Ag2CdGeS2Te2 in Fmm2 by r2SCAN+SOC → formation energy -0.29 eV per atom
YAlSi in I4_1md, #109 by HSE06 (remark: doubtful: it includes the strain energy of another functional's geometry) → formation energy -0.69 eV per atom
Hf2PdSb3 in P-4m2 by mBEEF → formation energy -0.55 eV per atom
LuAgO in P4/nmm, #129 by SOGGA → formation energy -1.97 eV per atom
Zn2MgO3 in P-3m1, #164 by MACE-MPA-0 (machine-learned potential) → formation energy -1.90 eV per atom
HfMo2C3 in P-3m1, #164 by LAK → formation energy -0.26 eV per atom
VNi2Si3 in P-4m2, #115 by r2SCAN → formation energy -0.35 eV per atom
RuTi3CN in Amm2, #38 by SOGGA → formation energy -0.82 eV per atom
CsLiHgF6 in P312, #149 by r2SCAN+D3(BJ)-ATM → formation energy -1.93 eV per atom
Ba3As2Bi in P-62m, #189 by r2SCAN → formation energy -1.20 eV per atom
InTl2 in I4/mmm by PBEsol → formation energy 0.01 eV per atom
Ti4TaV3C4 in R3m by PET-OMAD-S (machine-learned potential) → formation energy -0.61 eV per atom
TeSe3O8 in C2, #5 by r2SCAN+D3(BJ)-ATM (remark: doubtful: it includes the strain energy of another functional's geometry) → formation energy -0.79 eV per atom
GeBiSe3 in R-3, #148 by HSE06+D3(BJ) → formation energy -0.37 eV per atom
Pb2Sc2STe4 in R3m by LDA (remark: doubtful: it includes the strain energy of another functional's geometry) → formation energy -0.78 eV per atom
Pt4Se7S in P3m1, #156 by optB88-vdW (remark: doubtful: it includes the strain energy of another functional's geometry) → formation energy -0.38 eV per atom
TaWIr6 in P-6m2, #187 by r2SCAN+D3(BJ) → formation energy -0.56 eV per atom
Ba3Au2Cd2As4 in P-3m1, #164 by LDA (remark: doubtful: it includes the strain energy of another functional's geometry) → formation energy -0.80 eV per atom
BeZn4S4Te in R3m, #160 by r2SCAN+rVV10 → formation energy -0.88 eV per atom
LuNbO4 in F-43m by WC → formation energy -2.95 eV per atom
Cs2SnCl5I in I4mm, #107 by AM05 → formation energy -1.59 eV per atom
Al4PBiSb2 in P-4m2 by HSE06 → formation energy -0.27 eV per atom
Ti3Mo2Si3C8 in P3m1 by LDA (remark: doubtful: it includes the strain energy of another functional's geometry) → formation energy 0.11 eV per atom
HfSn2GeO8 in P2/m, #10 by HSE06 → formation energy -2.20 eV per atom